DFT results

| Compound | Space group | System | Method | Remark | Formation energy [eV/atom] |
|---|---|---|---|---|---|
| Ba3Pd2Ga2 | Immm | - | r2SCAN+SOC | doubtful: it includes the strain energy of another functional's geometry | -0.6 |
| ordered CdSn0.5Si0.5P2 | Ama2 | - | r²SCAN | - | -0.2 |
| ordered Bi4Te1.5Se0.5S | Pm | - | rev-vdW-DF2 | - | -0.2 |
| Hf2TaTiO8 | C222 | - | optPBE-vdW | doubtful: it includes the strain energy of another functional's geometry | -3.4 |
| FeCu4Se4 | I-42m | - | PBEsol | - | -0.2 |
| CaSnS2 | P4/nmm | - | HSE06 | - | -1.3 |
| CoAu2CuSn4 | P3m1 | - | PET-OMat-S (machine-learned potential) | - | -0.1 |
| FeCo2Pt | P4/mmm | - | MS-B86bl | doubtful: it includes the strain energy of another functional's geometry | -0.2 |
| LiMgCl2Br | P21/m | - | SG4 | - | -1.7 |
| Zr3TiSi4O16 | C2 | - | MACE-MPA-0+D3(BJ) (machine-learned potential) | - | -3.2 |
| ordered Cd0.5Zn0.5Te | Pmc21 | - | r²SCAN | - | -0.6 |
| ordered Hg0.4Zn0.6Se0.4S0.2Te0.4 | Cm | - | vdW-DF2 | - | -0.4 |
| HfMoN | P4/nmm | - | MS-B86bl | doubtful: it includes the strain energy of another functional's geometry | -1.1 |
| ScPt2Ge | Cmcm | - | HSE06 | - | -1.2 |
| Zr5Ti4Ir4 | I4/m | - | r²SCAN | - | -0.7 |
| ordered Mg0.75Cd1.25Si | P-43m | - | PBEsol | - | 0.0 |
| NbFe2Te3 | P21/m | 2D sheet, 1 layer | r2SCAN+rVV10 | doubtful: it includes the strain energy of another functional's geometry | -0.2 |
| Ni3PdAu3In2 | Cm | - | MACE-MPA-0 (machine-learned potential) | - | -0.1 |
| Ag4Zn4AlGa3Te12 | P1 | - | PBEsol | - | -0.3 |
| PdPt3Ge2 | Pmc21 | - | MACE-MPA-0 (machine-learned potential) | doubtful: it relaxed to a cell whose proportions differ from the given one's by over 8% | -0.4 |
| TiRuRhZn | F-43m | - | PBEsol | - | -0.5 |
| Ti2CoNiGe2 | Pmc21 | - | PET-OMat-S (machine-learned potential) | - | -0.6 |
| Pb2CdS2Se | I4/mmm | - | HSE06 | - | -0.6 |
| MnCrAl2B2 | C2/m | - | HSE06 | - | 0.1 |
| Ta4NbC4 | I4/m | - | PET-OMat-S (machine-learned potential) | - | -0.7 |
| ordered Mg0.25Zn0.75Se0.5Te0.5 | Cm | - | r2SCAN-L | doubtful: it includes the strain energy of another functional's geometry | -0.7 |
| TaSi2C3 | I-4m2 | - | r²SCAN | - | 0.0 |
| SrCaAuAsO6 | Cm | - | PBEsol | - | -1.8 |
| Zr2N2O | I4/mmm | - | PBEsol | - | -2.2 |
| Hf5Ru4Co | P4/mmm | - | r2SCAN+rVV10 | - | -0.7 |
| Ca2Ag2BiSb | Pmc21 | - | PBEsol | - | -0.6 |
| BaScSi | P4/nmm | - | r²SCAN | - | -0.6 |